Relaxed structures from a DFT study of Ge on P's site at the P core of the 30° Shockley partial in BP (F-43m)

They can include metastable forms and reference structures, such as a clean host or a free molecule. Learned potentials proposed many of the starting structures, and made any amorphous part.

The defect in the dipole's cell (B288GeP287), relaxed in r2SCAN:
576
Lattice="17.1489 -15.7539 0.7958 16.2748 15.7539 -0.6512 0 0 12.8304" pbc="T T T"
P 10.005 7.539 -0.248
B 11.877 8.189 -0.157
B 22.994 8.19 -0.198
B 13.819 2.945 -0.05
P 13.771 4.911 -0.104
P 19.335 4.91 -0.084
B 15.624 5.562 -0.084
B 21.172 5.571 -0.127
P 15.607 7.527 -0.096
P 21.155 7.525 -0.136
B 17.46 8.177 -0.092
P 17.467 10.142 -0.071
P 11.893 10.165 -0.138
B 13.767 10.807 -0.079
B 19.317 10.792 -0.088
P 17.543 2.289 -0.015
B 19.378 2.949 -0.04
P 13.815 12.775 -0.014
P 19.348 12.757 -0.035
B 15.687 13.431 0.009
P 10.338 -0.349 0.14
P 15.792 -0.332 0.084
B 12.135 0.313 0.066
B 17.622 0.324 0.065
B 10.357 -2.335 0.243
B 21.47 -2.281 0.213
P 23.419 -5.549 0.361
B 8.583 -5.031 0.37
B 25.289 -4.865 0.449
P 8.567 -3.118 0.375
P 25.293 -2.862 0.407
P 6.719 -5.628 0.468
B 4.912 -2.34 0.579
B 27.209 -2.254 0.728
P 4.957 -0.337 0.718
B 3.165 0.331 0.778
P 32.963 -0.336 0.924
B 31.147 0.335 0.969
P 3.362 2.308 0.956
B 5.263 2.954 1.031
P 27.365 -0.285 1.089
P 5.305 4.922 1.1
B 27.601 3.022 1.229
P 27.621 4.964 1.258
B 7.188 5.551 1.255
B 9.069 8.212 1.323
P 9.167 2.252 1.434
P 25.769 2.393 1.412
P 10.97 4.912 1.422
B 23.936 5.608 1.373
P 23.924 7.548 1.379
B 11.011 2.95 1.487
B 22.143 2.966 1.504
P 16.558 4.906 1.53
P 22.106 4.926 1.465
B 12.829 5.569 1.481
B 18.403 5.559 1.52
P 12.816 7.537 1.463
P 18.383 7.518 1.508
B 14.677 8.185 1.503
B 20.227 8.168 1.479
P 20.226 10.12 1.497
P 14.689 10.152 1.527
B 16.549 10.802 1.543
B 20.407 0.332 1.642
P 14.762 2.287 1.58
P 20.317 2.297 1.564
B 16.605 2.943 1.577
P 16.591 12.768 1.602
B 18.446 13.426 1.593
B 16.823 -12.772 1.746
Ge 7.672 -0.526 1.666
P 13.028 -0.34 1.709
P 18.576 -0.329 1.672
P 24.076 -0.277 1.667
B 9.461 0.342 1.712
B 14.858 0.323 1.68
P 14.968 -13.434 1.755
P 16.869 -10.807 1.807
B 18.729 -10.155 1.824
P 18.746 -8.186 1.848
B 15.036 -7.53 1.843
P 15.02 -5.569 1.832
B 16.866 -4.914 1.822
P 11.283 -2.976 1.843
P 16.822 -2.95 1.775
B 13.111 -2.305 1.787
B 18.666 -2.294 1.773
B 13.187 -10.141 1.854
P 13.191 -8.185 1.871
B 20.608 -7.535 1.889
P 20.602 -5.564 1.872
B 11.319 -4.937 1.884
B 22.463 -4.902 1.93
P 22.431 -2.929 1.864
B 24.283 -2.234 1.922
P 24.353 -8.212 2.029
B 9.5 -7.566 1.967
P 9.49 -5.625 1.972
B 7.644 -2.516 1.978
B 25.762 0.534 1.988
P 26.232 -5.551 2.096
B 5.786 -4.992 2.096
P 5.811 -3.053 2.129
B 28.115 -4.922 2.251
P 28.154 -2.949 2.32
B 5.938 0.336 2.319
B 30.054 -2.314 2.392
P 2.263 -0.34 2.372
B 0.445 0.331 2.418
P 30.242 -0.334 2.558
B 28.463 0.337 2.637
P 6.195 2.268 2.638
P 28.514 2.331 2.778
B 8.127 2.867 2.937
P 8.131 4.868 2.903
B 26.701 5.614 2.883
B 24.841 3.113 2.978
P 24.841 5.014 2.972
B 10.005 5.551 2.991
P 10.004 7.539 2.961
B 23.001 8.179 3.012
P 11.964 2.278 3.139
P 23.057 2.333 3.113
P 13.768 4.909 3.105
P 19.339 4.908 3.123
B 15.623 5.561 3.125
B 21.178 5.568 3.081
P 15.607 7.527 3.111
P 21.157 7.523 3.071
B 11.875 8.191 3.053
B 17.46 8.177 3.115
P 17.468 10.142 3.136
P 11.89 10.168 3.073
B 13.764 10.808 3.132
B 19.32 10.793 3.118
B 23.092 0.354 3.218
P 17.549 2.289 3.192
B 13.814 2.942 3.161
B 19.385 2.946 3.167
P 13.809 12.776 3.199
P 19.357 12.759 3.168
B 15.679 13.431 3.222
P 17.726 -13.438 3.34
P 15.809 -0.332 3.289
P 21.305 -0.317 3.281
B 12.084 0.312 3.312
B 17.641 0.325 3.269
B 14.073 -12.762 3.385
B 19.598 -12.777 3.363
P 14.103 -10.801 3.438
P 19.651 -10.811 3.429
B 15.952 -10.148 3.42
P 15.962 -8.184 3.443
B 17.815 -7.532 3.448
P 17.802 -5.567 3.435
B 14.091 -4.919 3.436
P 14.049 -2.958 3.392
P 19.612 -2.948 3.402
B 10.349 -2.327 3.449
B 15.885 -2.297 3.368
B 21.459 -2.28 3.423
P 10.251 -0.362 3.36
B 21.525 -10.165 3.489
P 10.428 -8.203 3.547
P 21.545 -8.19 3.509
B 12.267 -7.537 3.487
P 12.252 -5.582 3.477
B 19.655 -4.913 3.456
B 23.417 -7.538 3.6
P 23.421 -5.55 3.568
B 8.563 -4.978 3.601
P 8.542 -3.026 3.584
P 25.305 -2.874 3.608
P 6.717 -5.626 3.676
B 25.294 -4.871 3.654
B 4.934 -2.348 3.774
B 27.233 -2.266 3.918
P 5.042 -0.362 3.894
B 25.799 0.53 3.875
B 3.222 0.321 3.982
P 27.476 -0.299 4.189
P 32.939 -0.336 4.155
B 31.119 0.335 4.204
P 3.372 2.305 4.161
B 5.265 2.957 4.231
P 5.306 4.925 4.309
B 27.616 3.027 4.407
P 25.793 2.388 4.478
P 27.626 4.965 4.457
B 7.189 5.551 4.461
B 9.068 8.213 4.532
P 9.115 2.23 4.64
P 10.955 4.895 4.631
B 23.935 5.608 4.607
P 23.924 7.547 4.604
B 10.989 2.92 4.696
B 22.138 2.967 4.723
P 16.56 4.907 4.737
P 22.104 4.926 4.681
B 12.82 5.557 4.689
B 18.405 5.56 4.726
P 12.811 7.53 4.67
P 18.385 7.521 4.715
B 14.675 8.179 4.71
B 20.23 8.172 4.686
P 14.689 10.148 4.733
P 20.227 10.126 4.705
B 16.55 10.799 4.749
P 24.181 -0.27 4.764
P 14.767 2.288 4.785
P 20.314 2.296 4.781
B 16.609 2.944 4.784
P 16.593 12.766 4.806
B 18.449 13.424 4.796
P 13.052 -0.34 4.902
P 18.567 -0.33 4.897
B 14.873 0.323 4.878
B 20.39 0.331 4.873
P 14.962 -13.434 4.97
B 16.819 -12.771 4.959
P 16.867 -10.806 5.016
B 18.728 -10.152 5.033
P 15.021 -5.569 5.041
B 16.866 -4.914 5.031
P 11.29 -2.978 5.042
P 16.822 -2.951 4.985
B 13.117 -2.306 4.99
B 18.664 -2.294 4.984
B 9.279 0.279 4.971
B 13.19 -10.139 5.058
P 13.193 -8.184 5.079
P 18.746 -8.184 5.056
B 15.037 -7.53 5.051
B 20.609 -7.532 5.097
P 20.604 -5.56 5.079
B 11.323 -4.94 5.087
B 22.468 -4.897 5.136
P 22.442 -2.92 5.067
B 24.307 -2.226 5.113
P 24.353 -8.211 5.236
B 9.503 -7.573 5.168
P 9.495 -5.635 5.165
P 26.229 -5.548 5.306
B 5.793 -4.986 5.305
P 5.795 -3.042 5.349
B 7.624 -2.437 5.252
B 28.109 -4.917 5.464
P 28.144 -2.94 5.537
B 5.903 0.312 5.548
B 30.038 -2.308 5.607
P 7.611 -0.54 5.646
P 2.279 -0.342 5.564
B 0.465 0.332 5.614
P 30.156 -0.324 5.794
P 6.186 2.273 5.848
B 28.312 0.359 5.875
P 28.469 2.336 5.991
P 8.127 4.873 6.112
B 26.707 5.602 6.09
B 8.12 2.875 6.15
B 24.903 2.961 6.177
P 24.873 4.933 6.176
B 10.002 5.548 6.199
P 10.004 7.537 6.167
B 22.995 8.189 6.218
P 11.969 2.277 6.341
P 23.083 2.313 6.314
P 13.769 4.908 6.311
P 19.335 4.91 6.331
B 15.623 5.561 6.332
B 21.173 5.571 6.289
P 15.606 7.526 6.319
P 21.155 7.526 6.279
B 11.875 8.188 6.258
B 17.46 8.176 6.323
P 17.466 10.141 6.345
P 11.892 10.164 6.278
B 13.766 10.806 6.337
B 19.316 10.791 6.326
B 23.226 0.357 6.399
P 17.545 2.289 6.401
B 13.817 2.943 6.365
B 19.379 2.949 6.376
P 13.813 12.774 6.402
P 19.341 12.755 6.379
B 15.685 13.43 6.424
P 17.733 -13.437 6.545
P 15.796 -0.332 6.501
P 21.377 -0.319 6.469
B 12.128 0.313 6.487
B 17.625 0.324 6.482
B 14.051 -12.769 6.596
B 19.604 -12.776 6.568
P 14.095 -10.804 6.647
P 19.653 -10.81 6.635
B 15.948 -10.151 6.629
P 17.804 -5.566 6.643
B 14.088 -4.92 6.645
P 14.046 -2.958 6.601
P 19.618 -2.945 6.608
B 15.881 -2.297 6.577
B 21.47 -2.281 6.628
P 10.332 -0.367 6.551
B 21.526 -10.164 6.697
P 15.961 -8.186 6.651
P 21.545 -8.189 6.717
B 12.265 -7.54 6.695
B 17.815 -7.532 6.656
P 12.249 -5.583 6.685
B 19.658 -4.911 6.663
B 10.366 -2.344 6.652
P 10.425 -8.206 6.756
B 23.416 -7.538 6.808
P 23.419 -5.548 6.776
B 8.58 -5.029 6.791
P 8.577 -3.115 6.783
P 25.293 -2.861 6.822
P 6.719 -5.628 6.882
B 25.289 -4.865 6.864
B 4.905 -2.347 6.986
B 27.209 -2.254 7.143
P 4.956 -0.351 7.12
B 3.17 0.332 7.202
P 32.957 -0.336 7.342
B 31.143 0.335 7.386
P 3.362 2.31 7.374
B 5.264 2.951 7.448
P 27.365 -0.285 7.505
P 5.305 4.922 7.518
B 27.601 3.02 7.644
P 27.621 4.961 7.674
B 7.188 5.551 7.671
B 9.068 8.211 7.738
P 9.142 2.239 7.842
P 25.769 2.393 7.827
P 10.961 4.9 7.837
B 23.936 5.608 7.788
P 23.924 7.548 7.795
B 11.001 2.928 7.902
B 22.143 2.966 7.92
P 16.559 4.907 7.945
P 22.106 4.926 7.88
B 12.823 5.561 7.896
B 18.405 5.561 7.935
P 12.812 7.532 7.878
P 18.386 7.522 7.923
B 14.675 8.181 7.918
B 20.231 8.174 7.894
P 14.688 10.15 7.942
P 20.231 10.13 7.912
P 7.672 -0.543 8.008
P 14.763 2.287 7.994
P 20.318 2.297 7.98
B 16.606 2.943 7.992
B 16.549 10.801 7.958
P 16.589 12.767 8.017
B 18.445 13.425 8.008
P 13.028 -0.342 8.123
P 18.578 -0.329 8.088
P 24.076 -0.277 8.083
B 9.384 0.29 8.123
B 14.858 0.323 8.093
B 20.408 0.332 8.057
P 14.966 -13.434 8.171
B 16.822 -12.771 8.162
P 16.868 -10.806 8.223
B 18.729 -10.153 8.24
P 15.021 -5.57 8.248
B 16.867 -4.914 8.238
P 16.823 -2.95 8.191
B 13.113 -2.306 8.201
B 18.667 -2.294 8.188
B 13.187 -10.141 8.269
P 13.192 -8.186 8.287
P 18.746 -8.186 8.264
B 15.037 -7.53 8.259
B 20.608 -7.534 8.306
P 20.601 -5.563 8.288
B 11.321 -4.939 8.299
B 22.463 -4.901 8.346
P 11.287 -2.979 8.26
P 22.431 -2.929 8.279
B 24.283 -2.233 8.338
P 24.352 -8.211 8.445
B 9.501 -7.567 8.381
P 9.492 -5.626 8.387
B 7.65 -2.44 8.376
B 25.762 0.534 8.403
P 26.232 -5.551 8.511
B 5.799 -4.981 8.509
P 5.809 -3.035 8.542
B 28.114 -4.922 8.666
P 28.153 -2.949 8.736
B 6.023 0.294 8.695
B 30.053 -2.314 8.808
P 2.26 -0.341 8.787
B 0.443 0.332 8.832
P 30.239 -0.335 8.974
P 6.214 2.258 9.045
B 28.461 0.336 9.053
P 28.513 2.33 9.194
P 8.132 4.869 9.318
B 26.701 5.613 9.297
B 8.133 2.867 9.357
B 24.841 3.113 9.394
P 24.841 5.014 9.387
B 10.005 5.548 9.407
P 10.004 7.538 9.375
B 23.002 8.182 9.425
P 23.057 2.333 9.529
P 13.767 4.907 9.519
P 19.34 4.909 9.538
B 15.622 5.561 9.54
B 21.179 5.57 9.495
P 15.607 7.526 9.526
P 21.159 7.526 9.486
B 11.875 8.189 9.468
B 17.461 8.178 9.53
P 11.89 10.167 9.488
B 13.764 10.808 9.547
B 19.322 10.795 9.533
B 23.092 0.354 9.634
P 11.961 2.276 9.554
P 17.55 2.289 9.607
B 13.813 2.941 9.575
B 19.385 2.947 9.582
P 17.47 10.143 9.551
P 13.809 12.776 9.615
P 19.358 12.76 9.583
B 15.68 13.431 9.637
P 15.81 -0.331 9.702
P 21.305 -0.317 9.697
B 12.072 0.313 9.712
B 17.642 0.325 9.683
P 17.726 -13.437 9.755
B 14.072 -12.762 9.8
B 19.599 -12.776 9.78
P 19.651 -10.81 9.845
B 15.951 -10.148 9.836
P 14.048 -2.957 9.808
P 19.612 -2.948 9.817
B 15.884 -2.296 9.783
B 21.459 -2.28 9.839
P 10.238 -0.369 9.781
P 14.103 -10.801 9.854
B 21.525 -10.166 9.906
P 15.962 -8.184 9.859
P 21.545 -8.19 9.925
B 12.267 -7.536 9.902
B 17.815 -7.531 9.863
P 12.253 -5.581 9.893
P 17.802 -5.567 9.851
B 14.091 -4.919 9.851
B 19.655 -4.913 9.872
B 10.351 -2.329 9.864
P 10.428 -8.204 9.961
B 23.417 -7.539 10.016
P 23.421 -5.55 9.983
B 8.558 -4.967 10
P 8.539 -3.008 10.001
P 25.305 -2.874 10.023
P 6.718 -5.622 10.092
B 25.294 -4.871 10.069
B 4.936 -2.346 10.193
B 27.233 -2.266 10.333
P 5.067 -0.366 10.304
B 25.798 0.53 10.291
B 3.237 0.322 10.376
P 27.476 -0.299 10.605
P 32.938 -0.336 10.568
B 31.119 0.335 10.618
P 3.376 2.302 10.573
B 5.274 2.939 10.648
P 5.31 4.916 10.721
B 27.615 3.027 10.823
P 25.793 2.388 10.893
P 27.626 4.966 10.873
B 7.191 5.548 10.877
B 9.068 8.213 10.947
P 10.957 4.896 11.046
B 23.935 5.609 11.021
P 23.924 7.549 11.018
P 9.122 2.229 11.059
B 10.991 2.922 11.112
B 22.138 2.968 11.138
P 22.104 4.927 11.096
B 12.822 5.559 11.104
B 18.405 5.561 11.14
P 12.812 7.531 11.085
P 18.386 7.521 11.129
B 14.676 8.18 11.125
B 20.23 8.173 11.101
P 14.69 10.148 11.148
P 20.229 10.128 11.121
P 24.181 -0.271 11.18
P 14.766 2.288 11.199
P 20.314 2.297 11.196
B 16.608 2.944 11.197
P 16.56 4.907 11.151
B 16.551 10.8 11.164
P 16.595 12.766 11.221
B 18.453 13.424 11.211
P 13.048 -0.339 11.312
P 18.566 -0.329 11.312
B 14.87 0.323 11.286
B 20.39 0.332 11.288
P 14.961 -13.434 11.385
B 16.818 -12.771 11.374
P 16.866 -10.806 11.432
B 18.728 -10.152 11.449
B 16.865 -4.914 11.446
P 16.821 -2.95 11.4
B 13.114 -2.305 11.404
B 18.663 -2.294 11.399
B 9.286 0.28 11.381
B 13.19 -10.138 11.474
P 13.192 -8.184 11.495
P 18.746 -8.184 11.472
B 15.037 -7.529 11.467
B 20.609 -7.532 11.513
P 15.02 -5.569 11.456
P 20.604 -5.56 11.494
B 11.321 -4.937 11.501
P 11.285 -2.975 11.465
P 22.442 -2.92 11.483
B 24.306 -2.226 11.528
B 9.501 -7.568 11.577
P 9.493 -5.628 11.575
B 22.468 -4.897 11.552
P 24.354 -8.213 11.652
P 26.229 -5.548 11.721
B 5.794 -4.981 11.722
B 7.629 -2.432 11.663
P 5.801 -3.036 11.768
B 28.109 -4.917 11.879
P 28.144 -2.94 11.952
B 30.038 -2.308 12.022
P 2.288 -0.342 11.971
B 0.471 0.332 12.02
B 5.915 0.308 11.959
P 7.629 -0.537 12.05
P 30.157 -0.324 12.209
B 28.313 0.359 12.29
P 6.195 2.264 12.268
P 28.469 2.336 12.406
P 8.13 4.87 12.529
B 26.706 5.604 12.504
B 8.13 2.873 12.572
B 24.903 2.962 12.593
P 24.873 4.934 12.59
B 10.005 5.551 12.615
P 23.083 2.313 12.73
B 23.226 0.358 12.815
P 11.972 2.28 12.758
P 21.376 -0.318 12.884
P 17.735 -13.438 12.958
B 14.051 -12.769 13.011
B 19.605 -12.778 12.981
P 19.654 -10.812 13.049
B 15.947 -10.151 13.044
P 14.043 -2.956 13.016
P 19.618 -2.945 13.023
B 15.879 -2.297 12.991
P 14.095 -10.804 13.062
B 21.527 -10.168 13.109
P 15.961 -8.185 13.066
P 21.546 -8.191 13.13
B 12.264 -7.538 13.11
B 17.815 -7.532 13.071
P 12.247 -5.581 13.101
P 17.803 -5.566 13.058
B 14.086 -4.919 13.059
B 19.658 -4.911 13.078
P 10.423 -8.201 13.169
B 23.417 -7.539 13.222
